First-principles data

NaTlSe2 (R3m) (at the lattice parameters of NaInSe2) was studied in DFT-HSE06, where its theoretical band gap equals 0.83 eV.
Within DFT-r2SCAN, Ga6N5P (P31m) is found to have an energy of formation of -0.51 eV per atom.